r2SCAN on r2SCAN+rVV10 geometries run on amorphous InGaZnO4 with 6.9 OH per nm², surface O atom (bonded to H and In, and to Al of the adsorbate; 0.7 Å above the adsorbate-free surface's top heavy atom) beside the adsorbed product of the step O-H* + O-AlMeCl* → (O)2AlCl* + CH4 (earlier: AlMe2Cl monomer binds at O-H and loses Me as CH4), coverage 0.86 per nm² (remark: one small patch, and a learned potential made the glass; the surface is metastable, as it has a lower form; the product may have lower forms) finished: Bader charge of O (ground state) = -1.41 e, Bader charge of O (with the core hole, counting its charge) = -0.99 e